Calculated properties

Compound, Case, Method, Remark, Result
"initially bare GaN(10-10), after replacing 4.1 N per nm² by 3 Cl each", "removal of one surface atom as GaCl3(g), 0.99 nm² cell", HSE06//r2SCAN+rVV10, "not checked against measurements; a rebuilt layer, which a real surface needn't reach; an upper bound", "removal energy (at the easiest site found, with any ligands taken from the surface) 1.01 eV"
hydroxylated m-HfO2(-111) with 2.3 terminal and 2.3 bridging OH groups per nm², "band of the skeletal bend at C bonded to two C and N (mixed with the skeletal bend at CH bonded to two C; the 2nd highest in wavenumber of 4 such; one mode per cell) at the reacting site after the step OH* + aniline → NHPh* + H2O, 1.3 nm² surface cell", DFT (PBEsol), such values missed their lab check in r2SCAN+rVV10; the product may have lower forms, harmonic wavenumber 537 cm-1
gaseous Hf(NEt2)3, name: tris(diethylamido)hafnium, ωB97M-V//ωB97X-D3(BJ), not checked against measurements; more diffuse functions might bind the anion more, adiabatic electron affinity 0.06 eV; anion vertical detachment energy 0.10 eV
amorphous In-Ga-Zn oxide (In:Ga:Zn = 1:2:1), "Ga atom (neighbours O at 1.84, 1.87 and 1.91 Å; nearest metal Ga at 3.04 Å; 1.8 Å from the defect) with the most spin in its sphere at an O vacancy (charge +1; the missing O was bonded to 1 In, 2 Ga and 1 Zn; nearest metals Ga at 1.8 Å, In at 1.9 Å, Ga at 2.5 Å, Zn at 2.6 Å and Ga at 3.8 Å)", r2SCAN meta-GGA, not checked against measurements; a learned potential made the glass; this method's Ga and In couplings were 30 to 70% too small in two measured radicals; the isotropic part lacks core polarization; this form is never the stable one in HSE06, isotropic ⁶⁹Ga hyperfine coupling 1508 MHz; principal ⁶⁹Ga hyperfine value (smallest in size) 1451 MHz; principal ⁶⁹Ga hyperfine value (middle in size) 1454 MHz; principal ⁶⁹Ga hyperfine value (largest in size) 1619 MHz